1. gas-phase TS for protolytic formation of BI$_{2}$CH$_{3}$ from BI(CH$_{3}$)$_{2}$ and HI with release of CH$_{4}$, on the singlet potential energy surface: ωB97X-D3(BJ) interatomic distance R(B-C) of the cleaving bond 1.71 Å, bond order (Mayer) of the B–C bond undergoing cleavage 0.85, interatomic distance R(H-I) of the cleaving bond 1.86 Å, bond order (Mayer) of the H–I bond undergoing cleavage 0.47, B-I distance (forming bond) 2.50 Å, Mayer bond order (MBO) of the B–I bond being formed 0.61